At the r²SCAN level, Ni2B [I4/mcm] shows a film strain on (001) diamond for the best lattice match with symmetry preserved of 2.2 %, a minimal coincident interface area with diamond(001) within 2% mismatch of 127 Å², an in-plane strain for the best simple symmetry-conserving match to (001)-oriented diamond of 2.2 % and a film strain on (001) diamond in the best-matching simple epitaxial relationship of 2.2 %.
At the r²SCAN level, Hf2Si [I4/mcm] shows a film strain on (001) diamond for the best lattice match with symmetry preserved of 23.2 %, a minimal coincident interface area with diamond(001) within 2% mismatch of 190 Å², an in-plane strain for the best simple symmetry-conserving match to (001)-oriented diamond of 23.2 % and a film strain on (001) diamond in the best-matching simple epitaxial relationship of 8.6 %.